Crystal; System; Functional; Remark; Result
silicon dangling bond with two Si neighbors and one O neighbor, near the interface between Si(001) and Al₂O₃; 0.6 Å into the Si from interface 1, the upper (001) face of Si against Al2O3, total charge +1, reaction: Si-H + H on an anion → bare Si + H2; HISS; "one path at one site in one model; the same calculation in HSE06 missed its lab check"; "energy of the initial state with respect to a lone neutral dangling bond, a free H₂ molecule and a hole at the Si VBM -1.90 eV; relative energy of the transition state (zero: isolated neutral dangling bond + gaseous H₂ + hole at the top of the Si valence band) -0.53 eV"
Si DB backed by three O atoms near the Si(001)/SiO₂ interface; 3.1 Å into the amorphous SiO2 from interface 1, total charge +1, reaction: Si-H + H on an anion → bare Si + H2; HSE06; "one path at one site in one model; the H2 is bound to the site; this method missed its lab check"; "energy of the initial state with respect to a lone neutral dangling bond, a free H₂ molecule and a hole at the Si VBM -1.33 eV; relative energy of the transition state (zero: isolated neutral dangling bond + gaseous H₂ + hole at the top of the Si valence band) -0.19 eV; energy of the final state with respect to the bare neutral dangling bond, a free H₂ molecule and a hole at the silicon valence band maximum -0.41 eV"